Calculated properties

PbZn$_2$SiN$_4$ in Pmn2$_1$ by HSE06 => calculated E$_g$ (direct) 1.61 eV, calculated energy gap including spin-orbit interaction 1.63 eV, theoretical density 7.19 g/cc, E$_{compound}$ − E$_{competing}$ phases 283 meV per atom